DFT results

* RbKPtTe2 (Imm2): HSE06 hybrid DFT calculated smallest direct gap 2.214 eV, hole mass (harmonic mean over directions) 0.520 m_e
* tetragonal Pb3 Se1 Sn2 Te4(100) (I4/mmm, No. 139), 4.5 Å thick film: HISS calculated smallest direct gap 1.695 eV